DFT results

With SevenNet-0 (machine-learned potential), we obtain for Ge<sub>2</sub>SSe<sub>3</sub> (#5) a bulk modulus of 15 GPa.